DFT results

Task: estimate the r2SCAN result for Sc2SiZn (P2_1/m, no. 11).
Answer: magnetization 0.069 T and spin polarization ratio at the Fermi level 21 %

Task: estimate the r2SCAN+U result for LuO4Pu2 (Fd-3m, no. 227).
Answer: magnetization 1.10 T and spin polarization ratio at the Fermi level 100 %

Q: What does r2SCAN give for NSc2Si2Y2 (I4/mmm, no. 139)?
A: The magnetization is 0.073 T and the spin polarization ratio at the Fermi level is 62 %.

Q: What does r2SCAN+U give for BiEu2FeO7 (Imma, no. 74)?
A: The magnetization is 1.36 T and the spin polarization ratio at the Fermi level is 100 %.